Simulation summary

ordered Cd0.6Zn0.4S0.6Te0.4(100) surface (space group I-4m2), 6.3 Å thin film; PET-OMat-S+D3(BJ) (machine-learned potential); surface energy γ: 0.49 J/m²